First-principles data

ThCr2Si2-type Ni2KSe2 (space group No. 139) was studied in DFT-PBE, where its electronic density of states near the Fermi level (within about 0.2 eV) equals 1.196 states/eV per atom, its Drude plasma energy ħω_p averaged over directions equals 3.126 eV, its basal-plane Drude plasma energy ħω_p equals 3.520 eV, its ħω_p,c equals 2.131 eV, its directionally averaged resistivity–mean free path product equals 13.77 10⁻¹⁶ Ω m² and its ρλ figure of merit for basal-plane transport equals 10.63 10⁻¹⁶ Ω m². Within DFT-PBEsol, Hf (space group P6/mmm) is found to have a softest optical mode frequency at q = 0 (negative if unstable) of 66.08 1/cm. CuAu-ordered In0.5Ga0.5Sb was studied in SevenNet-0 (machine-learned potential), where its elastic stiffness constant C44 equals 15.93 GPa, its isotropic Poisson ratio (VRH) equals 0.342, its estimated Vickers hardness (empirical correlation) equals 1.968 GPa, its speed of sound (longitudinal, polycrystalline) equals 3.186 km/s, its shear sound speed (polycrystalline) equals 1.562 km/s and its Debye temperature from elastic wave velocities equals 162.4 K. Co3AlSnS2 (space group No. 166) was studied in PET-OMat-S (machine-learned potential), where its softest optical mode frequency at q = 0 (negative if unstable) equals 92.21 1/cm.